DFT results

formula; symmetry; case; functional; result
Zr2VN3; Immm; +1% uniaxial strain along [100], other dimensions held; r²SCAN; "density of states within about 0.2 eV of the Fermi level 0.346 states/eV per atom; spin polarisation near the Fermi level 31.16 %; largest spin moment on one atom 1.991 μB"
As₃SeS₂Cl₃; R3, #146; -; rVV10; volume 24 Å³ per atom